Simulation summary

r²SCAN+rVV10 with HSE06 band edges gives P4/nmm BiOI(001) on F-43m BeS(100) a valence band offset of the film with respect to the substrate of -0.247 eV and a conduction band offset of the film with respect to the substrate of -2.31 eV.